First-principles data

crystal, symmetry, theory, ΔE_mix vs. R32 InAlO3 and R32 ScAlO3 [meV atom⁻¹]
ScInAl2O6, "R3, #146", PBEsol, -0.740